Calculated properties

| Compound | Symmetry | System | Method | Defect formation energy without geometry optimisation [eV] | net moment change [Bohr magnetons] |
|---|---|---|---|---|---|
| BaAg2 | #191 | neutral missing Ba atom (V_Ba), Ba-rich limit | r²SCAN | 2.79 | 0.0 |